Calculated properties

At the HSE06 level, HfZrTi₂O₈ in Pmm2, No. 25 (strained +3% in shear between [001] and [010]) shows a calculated bandgap of 3.60 eV. According to RPBE, PbHfO₂S in Pmm2, No. 25 (pressure: 16 GPa) has a calculated bandgap of 1.33 eV. At the r²SCAN level, In₅Al₃N₈ in C2/m, No. 12 shows a calculated bandgap of 1.67 eV. According to PBEsol, Fe₃CoPdNi₇ in Pmm2, No. 25 (+1.5% biaxial strain in (001), no Poisson relaxation) has a calculated bandgap of 0.00 eV.